Within r²SCAN, cubic WO3 is found to have a density of 7.04 g/cm³, an energy above competing phases of 45 meV/atom and a cohesive energy of 6.39 eV/atom. In experiments on WO3 (P21/c), the density is 7.13 g/cm³ and the cohesive energy is 2439.8 kJ/mol, or 6.3217 eV per atom (standard enthalpy of atomisation at 298 K).